Simulation summary

Compound; Symmetry; Case; Theory; Remark; Formation energy [eV]
PdTe2; Pa-3; neutral vacant palladium site, 24-atom cell, Te-rich growth conditions; GGA-PBE; doubtful: it includes the strain energy of another functional's geometry; 0.2